First-principles data

1. amorphous Ge31As32Te37 (at.%): r²SCAN+rVV10 (remark: a learned potential made the glass) isochoric specific heat capacity from harmonic phonons at 100 K 0.194 kJ/(kg K), isochoric specific heat capacity from harmonic phonons at 150 K 0.227 kJ/(kg K), isochoric specific heat capacity from harmonic phonons at 200 K 0.243 kJ/(kg K), isochoric specific heat capacity from harmonic phonons at 250 K 0.251 kJ/(kg K), isochoric specific heat capacity from harmonic phonons at 300 K 0.255 kJ/(kg K), isochoric specific heat capacity from harmonic phonons at 400 K 0.260 kJ/(kg K)
2. amorphous O45.45Hf18.18Si18.18N18.18, La replacing Hf: HSE (remark: this method missed its lab check in oxides; a learned potential made the glass) σ of the vertical level E − EV over sites, q = 0 → -1 0.15 eV
3. amorphous Ge42As24Se34 (at.%): r²SCAN+rVV10 (remark: a learned potential made the glass) volumetric mass density 4.88 g/cm³
4. amorphous Ge27Sb7Te10Se56 (at.%): r²SCAN+rVV10 (remark: a learned potential made the glass) mass per unit volume 4.532 g/cm³, Young modulus 17.385 GPa, average number of nearest neighbors per atom 2.620, mean bond length 2.461 Å, energy of formation from the elements -0.163 eV per atom
5. amorphous (TiO2)0.75(Ta2O5)0.25: r²SCAN+rVV10 (remark: a learned potential made the glass; this method failed its lab check; its conductivities tend to be low) 100 K thermal conductivity by the Allen-Feldman (AF) method 0.406 W/(m·K), 150 K thermal conductivity by the Allen-Feldman (AF) method 0.577 W/(m·K), 200 K thermal conductivity by the Allen-Feldman (AF) method 0.703 W/(m·K), 250 K thermal conductivity by the Allen-Feldman (AF) method 0.796 W/(m·K), 400 K thermal conductivity by the Allen-Feldman (AF) method 0.954 W/(m·K), 500 K thermal conductivity by the Allen-Feldman (AF) method 1.01 W/(m·K)
6. amorphous Si95H5 (2.404 g/cc): r²SCAN+rVV10 (remark: a learned potential made the glass) p 3.6 GPa
7. amorphous Hf0.6Al0.4O0.72N0.72: r²SCAN+rVV10 (remark: a learned potential made the glass; this method failed its lab check; its conductivities tend to be low) 100 K thermal conductivity by the Allen-Feldman (AF) method 0.338 W/(m·K), 150 K thermal conductivity by the Allen-Feldman (AF) method 0.482 W/(m·K), 200 K thermal conductivity by the Allen-Feldman (AF) method 0.602 W/(m·K), 250 K thermal conductivity by the Allen-Feldman (AF) method 0.694 W/(m·K), 400 K thermal conductivity by the Allen-Feldman (AF) method 0.854 W/(m·K), 500 K thermal conductivity by the Allen-Feldman (AF) method 0.907 W/(m·K)
8. amorphous (ZnO)0.8(SnO2)0.12(HfO2)0.08: r²SCAN+rVV10 (remark: a learned potential made the glass; this method failed its lab check; its conductivities tend to be low) 100 K thermal conductivity by the Allen-Feldman (AF) method 0.460 W/(m·K), 150 K thermal conductivity by the Allen-Feldman (AF) method 0.592 W/(m·K), 200 K thermal conductivity by the Allen-Feldman (AF) method 0.682 W/(m·K), 250 K thermal conductivity by the Allen-Feldman (AF) method 0.743 W/(m·K), 400 K thermal conductivity by the Allen-Feldman (AF) method 0.836 W/(m·K), 500 K thermal conductivity by the Allen-Feldman (AF) method 0.863 W/(m·K)